DFT results

According to r2SCAN+rVV10, La5Se4S [I4/mmm] (remark: metallic, and in good metals electrons carry most of the heat) has a bulk over shear modulus of 2.19, a longitudinal sound speed of 4.46 km/s, a transverse sound speed of 2.38 km/s, a mean sound speed of 2.66 km/s, a Debye temperature of 262 K and a minimum lattice thermal conductivity of 0.56 W/(m K).

At the DFT (r2SCAN) level, Ba2Ga5Sn3 [P-4m2] shows a unscreened plasma energy of free electrons of 4.80 eV, a least unscreened plasma energy over polarisations of 1.30 eV, a lowest plasmon of 11.65 eV, a sunlight absorbed by an opaque piece of 36 %, a daylight through a 10 nm film of 15 % and a width of hyperbolic range of 0.17 eV.

At the r2SCAN+U level, FeOF [Pmn21] shows an electrons per atom (filled shells, Fe 3d) of 5.6, a band centre from the valence band top (filled shells, Fe 3d) of -5.35 eV, an electrons per atom (filled shells, O 2p) of 5.1, a band centre from the valence band top (filled shells, O 2p) of -2.28 eV, an electrons per atom (filled shells, F 2p) of 5.7 and a band centre from the valence band top (filled shells, F 2p) of -4.03 eV.

According to r2SCAN + spin-orbit coupling, PtP2Br8 [C2/m] has a valence spin splitting of 0.00 meV, a valence spin splitting coefficient α of 0.00 eV Å, a conduction spin splitting of 0.00 meV and a conduction spin splitting coefficient α of 0.00 eV Å.

At the hybrid DFT (HSE06) level, Pd2MoO6 [P42/mnm] shows a calculated band gap of 0.82 eV.

At the DFT (r2SCAN) level, ScTiCo2 [P4/mmm] shows a plasma frequency of 4.80 eV, a rms Fermi velocity of 5.61 ×10⁵ m/s, a resistivity times mean free path of 12.2 ×10⁻¹⁶ Ω m², a lowest plasma frequency of 4.76 eV, a highest plasma frequency of 4.86 eV and a resistivity times mean free path along best axis of 12.1 ×10⁻¹⁶ Ω m².

At the DFT (r2SCAN) level, NiHf2S4 [Fd-3m] shows a states at the Fermi level per eV per atom of its element (Ni 3d) of 0.64, a states at the Fermi level per eV per atom of its element (Hf 5d) of 0.23 and a states at the Fermi level per eV per atom of its element (S 3p) of 0.062.

According to r2SCAN+rVV10, Na2PdBr5 [Cmcm] has a permittivity at 633 nm (ε1) of 3.3 and a permittivity at 633 nm (ε2) of 4.9.